First-principles data

Formula; Theory; Remark; Base-10 logarithm of the doping limit per cm³
GaAs, doped with 10^19 cm⁻³ Be, grown at 875 °C with anion share 0.6; VASP (PBEsol with hybrid band edges); in holes, at the solubility limit; 20.17
GaSe with Zn impurities at 10^17.5 cm⁻³, grown at 700 °C under conditions corresponding to 1 on a scale from anion-poor (0) to anion-rich (1); VASP (PBEsol); in holes, at the solubility limit; 17.69
GaAs, doped with 10^16.87 cm⁻³ Hg, grown at 930 °C with anion share 0 and 10^−2 bar of hydrogen, annealed at 500 °C; VASP (PBEsol); in holes, at the solubility limit; 18.09
SnSe with Na impurities at 10^18.65 cm⁻³, grown at 300 °C under conditions corresponding to 1 on a scale from anion-poor (0) to anion-rich (1); HSE (33% exact exchange) defect energies in mass action; in holes, at the solubility limit; 18.76
solid solution of 50 mol% SnSe in SnS, Na-doped at a level of 10^19.5 cm⁻³, after growth at 700 °C with anion share 0.85; VASP (PBEsol with hybrid band edges); in holes, at the solubility limit; 20.45
cubic BN doped with beryllium to a concentration of 10^19.3 cm⁻³ and grown at 1700 °C, anion share 1 and a hydrogen pressure of 10^0 bar; our DFT code (r2SCAN); "hydrogen from H2 or its compound with the anion, whichever gives it the lower chemical potential; in holes, at the solubility limit"; 19.56
WSe2, doped with 10^19.4 cm⁻³ Ta, grown at 1100 °C with anion share 0.6; HSE06 defect energies in mass action; in holes, at the solubility limit; 20.99
SnS with 10% SnSe, doped with 10^18.55 cm⁻³ Li and 10^20.7 cm⁻³ Ge, grown at 400 °C with anion share 1 and 10^−1.5 bar of hydrogen, annealed at 400 °C; our DFT code (r2SCAN); "hydrogen from H2 or its compound with the anion, whichever gives it the lower chemical potential; in holes, at the solubility limit"; 20.06
MoS2 with 50% WS2, doped with 10^20.63 cm⁻³ Nb, grown at 900 °C with anion share 0.85 and 10^−3.5 bar of hydrogen, annealed at 425 °C; HSE06 defect energies in mass action; "hydrogen from H2 or its compound with the anion, whichever gives it the lower chemical potential; in holes, at the solubility limit"; 20.52
lithium-doped ZnTe (10^16.3 cm⁻³) codoped with sulfur (10^20.7 cm⁻³) and grown at T = 770 °C with anion share 1; VASP (PBEsol); in holes, at the solubility limit; 20.22
4H-SiC, doped with 10^20.7 cm⁻³ Al, grown at 1600 °C with anion share 0.7; our DFT code (r2SCAN); in holes, at the solubility limit; 19.42
GaP with 25% GaAs, doped with 10^17.25 cm⁻³ Be, grown at 600 °C with anion share 0.7 and 10^−1 bar of hydrogen, annealed at 475 °C; VASP (PBEsol with hybrid band edges); in holes, at the solubility limit; 18.33
GaAs grown in a hydrogen ambient (10^−1 bar, 875 °C, anion share 0.3) with Zn at a doping level of 10^15.15 cm⁻³ and given a post-growth anneal at 475 °C; VASP (PBEsol); in holes, at the solubility limit; 20.52
BP with Be impurities at 10^18.2 cm⁻³, grown at 1100 °C under conditions corresponding to 0.45 on a scale from anion-poor (0) to anion-rich (1); VASP (PBEsol with hybrid band edges); in holes, at the solubility limit; 18.71
SnO with Li impurities at 10^17.5 cm⁻³, grown at 400 °C under conditions corresponding to 1 on a scale from anion-poor (0) to anion-rich (1); HSE (33% exact exchange) defect energies in mass action; in holes, at the solubility limit; 18.74
solid solution of 35 mol% WS2 in WSe2, Ta-doped at a level of 10^19 cm⁻³, after growth at 525 °C with anion share 0.6; VASP (PBEsol with hybrid band edges); in holes, at the solubility limit; 19.65
Si, doped with 10^18.9 cm⁻³ B, grown at 1050 °C; VASP (PBEsol); in holes, at the solubility limit; 20.00
Ge grown at 450 °C and doped with Ga to 10^20.45 cm⁻³; HSE (25% exact exchange in Si, 33% in Ge) defect energies in mass action; in holes, at the solubility limit; 20.28
SnO grown in a hydrogen ambient (10^−2 bar, 300 °C, anion share 1) with Tl at a doping level of 10^18.5 cm⁻³ and given a post-growth anneal at 250 °C; our DFT code (r2SCAN); "hydrogen from H2 or its compound with the anion, whichever gives it the lower chemical potential; in holes, at the solubility limit"; 19.48
WS2 grown in a hydrogen ambient (10^−3.5 bar, 900 °C, anion share 0.3) with Ta at a doping level of 10^20.23 cm⁻³ and given a post-growth anneal at 425 °C; HSE06 defect energies with mass action; "hydrogen from H2 or its compound with the anion, whichever gives it the lower chemical potential; in holes, at the solubility limit"; 20.61
GaAs with Zn impurities at 10^19.3 cm⁻³, grown at 900 °C under conditions corresponding to 0.8 on a scale from anion-poor (0) to anion-rich (1); HSE (33% exact exchange) defect energies in mass action; in holes, at the solubility limit; 20.04
GaSb, doped with 10^19.65 cm⁻³ Ge, grown at 650 °C with anion share 0; HSE (33% exact exchange) defect energies in mass action; in holes, at the solubility limit; 20.27
BP with Si impurities at 10^19.05 cm⁻³, grown at 1100 °C under conditions corresponding to 0.4 on a scale from anion-poor (0) to anion-rich (1); VASP (PBEsol with hybrid band edges); in holes, at the solubility limit; 18.12
GaSb with 40% AlSb, doped with 10^19.1 cm⁻³ Ge, grown at 520 °C with anion share 0 and 10^−3 bar of hydrogen, annealed at 350 °C; VASP (PBEsol); in holes, at the solubility limit; 20.38
MoS2 with Nb impurities at 10^19.5 cm⁻³, grown at 1100 °C under conditions corresponding to 0.85 on a scale from anion-poor (0) to anion-rich (1); our DFT code (r2SCAN); in holes, at the solubility limit; 20.89
4H-SiC crystal grown in hydrogen (10^−1 bar, 2200 °C, anion share 0.5) with Al incorporated at 10^20.5 cm⁻³ and then heat-treated at 1200 °C; VASP (PBEsol with hybrid band edges); "hydrogen from H2 or its compound with the anion, whichever gives it the lower chemical potential; in holes, at the solubility limit"; 17.60
solid solution of 25 mol% WS2 in MoS2, Ta-doped at a level of 10^20.6 cm⁻³, grown under hydrogen (10^−4 bar, 1100 °C, anion share 0.6) and thermally annealed at 675 °C; HSE06 defect energies with mass action; "hydrogen from H2 or its compound with the anion, whichever gives it the lower chemical potential; in holes, at the solubility limit"; 20.77
SnS grown in a hydrogen ambient (10^−2.5 bar, 500 °C, anion share 1) with Na at a doping level of 10^18 cm⁻³ and given a post-growth anneal at 275 °C; HSE (33% exact exchange) defect energies in mass action; "hydrogen from H2 or its compound with the anion, whichever gives it the lower chemical potential; in holes, at the solubility limit"; 19.78
GaSb grown in a hydrogen ambient (10^−1 bar, 700 °C, anion share 0.65) with Zn at a doping level of 10^20.02 cm⁻³ and given a post-growth anneal at 400 °C; our DFT code (r2SCAN); in holes, at the solubility limit; 20.79
Ga-doped 4H-SiC (10^20.6 cm⁻³) grown at 1525 °C with an anion share of 0.8; VASP (PBEsol with hybrid band edges); in holes, at the solubility limit; 15.04
CuInSe2 grown at 950 °C (anion share 0.8, Cu share 1) with Zn at a doping level of 10^20.3 cm⁻³; VASP (PBEsol); in holes, at the solubility limit; 20.97
InP, doped with 10^16.5 cm⁻³ Be, grown at 1000 °C with anion share 0.93; our DFT code (r2SCAN); in holes, at the solubility limit; 18.00